Computed values

ZnInCl3 in P1 / rev-vdW-DF2 / energy of formation: -1.16 eV per atom
Ti2CO in I41/amd / r²SCAN / energy of formation: -1.92 eV per atom
Cu<sub>3</sub>In<sub>2</sub>GaSe<sub>6</sub> in C2 / HSE / energy of formation: -0.60 eV per atom
rock-salt TlI / r²SCAN+rVV10 / energy of formation: -0.70 eV per atom [measured: TlI (Cmcm): formation enthalpy = -124 kJ/mol]
TaNi<sub>5</sub>Zn<sub>2</sub> in I4/mmm / GGA-PBEsol / energy of formation: -0.34 eV per atom
MnP-type PdGe in Pnma / GGA-PBEsol / energy of formation: -0.51 eV per atom
HfPtAl in P-62m / r²SCAN / energy of formation: -1.11 eV per atom
Nb<sub>4</sub>AlC<sub>3</sub> MAX phase / r²SCAN / energy of formation: -0.65 eV per atom